First-principles data

Within PBEsol on HSE06 geometries, Si on Hf's site next to interstitial O in HfZrO4 (Pc) (polar orthorhombic phase, Hf and Zr in alternate (001) planes, charge -1, spin 1/2, about C1 symmetry, nucleus: Zr with 8 O at 2.13 to 2.45 Å, 2.29 Å from the atom with the most spin) (remark: this charge is never the stable one; the isotropic part lacks core polarization) is found to have an axial ⁹¹Zr hyperfine coupling b (A∥ = a + 2b) of 0.47 MHz.
The N-Y pair (N_O–Y_Zr) in baddeleyite (zirconium dioxide) (charge +1, spin 1/2, on the O site with 3 Zr at a mean 2.09 Å, about C1 symmetry, nucleus: Zr with 6 O at 2.07 to 2.28 Å and 1 N at 2.28 Å, 2.28 Å from the atom with the most spin) was studied in HSE06 (remark: the isotropic part lacks core polarization), where its axial ⁹¹Zr hyperfine coupling b (A∥ = a + 2b) equals 0.67 MHz.